| crystal | method | remark | thermochemical threshold energy at 0 K [eV] |
|---|---|---|---|
| AlCl3⁻ + H2O⁺ ion-pair channel of gas-phase AlCl3(OH2) under electron impact | ωB97M-V//ωB97X-D3(BJ) | not checked against measurements | 12.36 |